G0W0 with spin-orbit coupling run on K₂BiH (Cmcm) finished: theoretical band gap = 1.7 eV
r²SCAN+rVV10 run on KHBr₂ (P4/mbm) finished: theoretical band gap = 5.0 eV
HSE run on ZnBe₂N₂ (R3̄m) finished: theoretical band gap = 1.7 eV
r²SCAN+rVV10 run on Hg2CrO4 (P2/c) finished: theoretical band gap = 1.3 eV